## Ba2IrO6 (space group Fm-3m)
r2SCAN results
volume: 15.2 Å³ per atom

## AgNbZr2 (space group P4/mmm)
PBEsol results
volume: 19.6 Å³ per atom